monoclinic ZrO₂ [#14], sulfur replacing oxygen, charge +2, on the O site with 3 Zr at 2.05 to 2.16 Å, atom: O with 1 S at 1.70 Å and 3 Zr at 2.18 to 2.28 Å, 1.7 Å from the defect by r2SCAN meta-GGA => net Bader charge on O in the ground state -1.19 e, shift in the QTAIM atomic charge of O from its value in the defect-free crystal 0.11 e
α-Al₂O₃, hydrogen–hafnium defect pair (Hᵢ–Hf_Al), in the q = 0 charge state by r2SCAN meta-GGA => mean Bader charge on 3 O atoms at 1.9 Å from the defect centre -1.55 e, Bader charge on a single Al atom at 2.6 Å from the defect centre 2.51 e, mean Bader charge on 3 O atoms at 2.7 Å from the defect centre -1.67 e, mean Bader charge on 3 O atoms at 2.9 Å from the defect centre -1.60 e, Bader charge on a single Al atom at 2.9 Å from the defect centre 2.51 e, mean Bader charge on 3 Al atoms at 3.0 Å from the defect centre 2.51 e
Ru(0001), with a quarter layer of O in hcp hollows (2×2), surface O atom (bonded to 3 Ru, and to Pt of the adsorbate; 0.1 Å above the adsorbate-free surface's top heavy atom) beside intact adsorbed Pt(MeCp)Me3, coverage 0.99 per nm² by r2SCAN on r2SCAN+rVV10 geometries (remark: partly dissociated, with a bond stretched by over 18%) => net Bader charge of the oxygen atom in the ground state -0.94 e, final-state Bader charge of O, including the core-hole charge -0.69 e
low-cristobalite SiO₂(101) covered with NH₂ at an areal density of 4.9 nm⁻², surface O atom (bonded to 2 Si; 1.4 Å below the surface's top heavy atom; one of 4 alike) by r2SCAN on r2SCAN+rVV10 geometries (remark: one of several forms of this termination; the surface is metastable, as it has a lower form) => net Bader charge of the oxygen atom in the ground state -1.62 e, final-state Bader charge of O, including the core-hole charge -0.89 e
TaC–monoclinic HfO₂–TaC junction with all three layers (001)-oriented, O atom (bonded to 3 Hf at 2.02 to 2.38 Å and 1 Ta at 2.20 Å; 2.1 Å into the monoclinic HfO2(001) from the electrode's outer plane) in a stack by r2SCAN meta-GGA (remark: one small model of the interface) => ground-state net Bader charge on the oxygen atom -1.39 e, screening charge (electrons gained) on the core-hole atom in bands within roughly 1 eV of EF -0.01
bare (001) surface of monoclinic HfO₂, surface O atom (bonded to 3 Hf; 2.5 Å below the adsorbate-free surface's top heavy atom) beside reacted H2O (split into OH (on Hf) and H (on O)), adsorbed at a surface density of 0.95 × 10¹⁴ per cm² by r2SCAN on r2SCAN+rVV10 geometries (remark: the surface is metastable, as it has a lower form; other products may be lower) => net Bader charge of the oxygen atom in the ground state -1.33 e, final-state Bader charge of O, including the core-hole charge -0.81 e
rocksalt MgO, tin replacing magnesium, in the q = 0 charge state by r2SCAN meta-GGA => mean Bader charge on 6 O atoms at 2.3 Å from the defect centre -1.61 e, mean Bader charge on 9 Mg atoms at 3.0 Å from the defect centre 1.67 e, mean Bader charge on 6 Mg atoms at 4.3 Å from the defect centre 1.66 e
clean (101̄0) surface of wurtzite ZnO, surface O atom (bonded to 3 Zn, and to Hf of the adsorbate; 1.1 Å below the adsorbate-free surface's top heavy atom; one of 2 alike) beside the adsorbed product of the step Hf(NMe2)3* → Hf(NMe2)2* + NMe2* (earlier: Hf(NMe2)4 dissociates at its bond to NMe2), adsorbed at a surface density of 0.75 × 10¹⁴ per cm² by r2SCAN on r2SCAN+rVV10 geometries (remark: the product may have lower forms) => net Bader charge of the oxygen atom in the ground state -1.30 e, final-state Bader charge of O, including the core-hole charge -0.81 e
wurtzite AlN, oxygen–magnesium defect pair (O_N–Mg_Al), charge 0, atom: O with 3 Al at 1.89 to 1.91 Å and 1 Mg at 2.08 Å, part of the defect by r2SCAN meta-GGA => net Bader charge on O in the ground state -1.72 e
InGaZnO₄ [#10], mercury replacing gallium, Ga/Zn row ordering, q = -1 by r2SCAN meta-GGA => Bader charge on a single O atom at 2.2 Å from the defect centre -1.21 e, mean Bader charge on 3 O atoms at 2.3 Å from the defect centre -1.24 e, Bader charge on a single O atom at 2.4 Å from the defect centre -1.27 e, Bader charge on a single Ga atom at 3.2 Å from the defect centre 1.93 e, mean Bader charge on 2 Zn atoms at 3.2 Å from the defect centre 1.35 e, Bader charge on a single Zn atom at 3.3 Å from the defect centre 1.32 e
HfZrO₄ [#7], hydrogen–carbon defect pair (Hᵢ–C_O), polar orthorhombic phase, Hf and Zr in alternate (001) planes, charge -3, on the O site with 2 Hf at 2.13 to 2.25 Å and 2 Zr at 2.13 to 2.26 Å, atom: O with 2 Hf at 2.05 to 2.30 Å, 2 Zr at 2.18 to 2.35 Å and 3 O at 2.47 to 2.52 Å, 2.2 Å from the defect by r2SCAN meta-GGA => net Bader charge on O in the ground state -1.33 e, shift in the QTAIM atomic charge of O from its value in the defect-free crystal -0.01 e
TiN(001)/a-HfO₂/TiN(001) stack, O atom (bonded to 2 Hf at 2.00 Å and 1 Ti at 2.04 Å; 2.9 Å from the defect's centre; 2.0 Å into the amorphous HfO2 from the electrode's outer plane) at O on N's site (in the electrode's outer plane) in a stack by r2SCAN meta-GGA (remark: one small model of the interface; the stack has a lower, rebuilt form) => ground-state net Bader charge on the oxygen atom -1.31 e, screening charge (electrons gained) on the core-hole atom in bands within roughly 1 eV of EF 0.00
monoclinic Ga₂O₃, oxygen–aluminum defect pair (Oᵢ–Al_Ga), charge -2, on the Ga site with 6 O at 1.94 to 2.08 Å, atom: O with 4 Ga at 2.03 to 2.07 Å and 3 O at 2.38 to 2.41 Å, part of the defect by r2SCAN meta-GGA => net Bader charge on O in the ground state -1.34 e
c-In₂O₃, carbon replacing oxygen, in the q = +4 charge state by r2SCAN meta-GGA (remark: metastable, as the same atoms form a lower defect) => Bader charge on a single O atom at 1.8 Å from the defect centre -1.27 e, Bader charge on a single In atom at 2.0 Å from the defect centre 1.81 e, Bader charge on a single O atom at 2.3 Å from the defect centre -1.28 e, Bader charge on a single In atom at 2.4 Å from the defect centre 1.86 e, Bader charge on a single In atom at 2.5 Å from the defect centre 1.87 e, mean Bader charge on 2 O atoms at 2.6 Å from the defect centre -1.25 e
bare Rh(111), O atom (bonded to C and Si) of intact adsorbed Si(OEt)4, coverage 1.01 per nm² by r2SCAN on r2SCAN+rVV10 geometries (remark: the hole is probably overscreened in this small cell; a charge-transfer final state, so the main line may lie higher) => final-state Bader charge of O, including the core-hole charge -0.80 e, change in adsorbate Bader electron population from the ground state to the core-hole state (overestimates electron transfer) 0.50
bare rutile TiO2(110), surface O atom (bonded to 3 Ti, and to Hf of the adsorbate; 1.1 Å below the adsorbate-free surface's top heavy atom) beside the adsorbed product of the step HfCl4 → HfCl3* + Cl*, coverage 0.87 per nm² by r2SCAN on r2SCAN+rVV10 geometries (remark: the product may have lower forms) => net Bader charge of the oxygen atom in the ground state -1.25 e, final-state Bader charge of O, including the core-hole charge -0.81 e
bare, unpassivated (100) TiN, O atom (bonded to Ti of the surface; one of 3 alike) of reacted O3 (split into 3 × O (on Ti)), adsorbed at a surface density of 0.86 × 10¹⁴ per cm² by r2SCAN on r2SCAN+rVV10 geometries (remark: other products may be lower) => net Bader charge of the oxygen atom in the ground state -0.89 e, final-state Bader charge of O, including the core-hole charge -0.59 e, change in adsorbate Bader electron population from the ground state to the core-hole state (overestimates electron transfer) 0.75
GaN(0001), with OH on three in four of the top Ga atoms and H2O on the rest, surface O atom (bonded to H and Ga; accepting an H bond from O; 0.1 Å below the adsorbate-free surface's top heavy atom) beside the adsorbed product of the step O-H* + HfCl4 → O-HfCl3* + HCl, coverage 0.95 per nm² by r2SCAN on r2SCAN+rVV10 geometries (remark: the slab has an unscreened polarization field; the surface is metastable, as it has a lower form; the product may have lower forms) => net Bader charge of the oxygen atom in the ground state -1.28 e, final-state Bader charge of O, including the core-hole charge -0.79 e
H–Si(110) (one Si–H bond per top-layer atom), O atom (in Cl2HMoO2; bonded to Mo, and to Si of the surface) of reacted MoO2Cl2 (turned into Cl2HMoO2 (with H from the slab, on Si)), adsorbed at a surface density of 0.80 × 10¹⁴ per cm² by r2SCAN on r2SCAN+rVV10 geometries (remark: other products may be lower; less sure, as electrons probably drifted into a level that the hole pulls down) => final-state Bader charge of O, including the core-hole charge -0.83 e, change in adsorbate Bader electron population from the ground state to the core-hole state (overestimates electron transfer) 0.20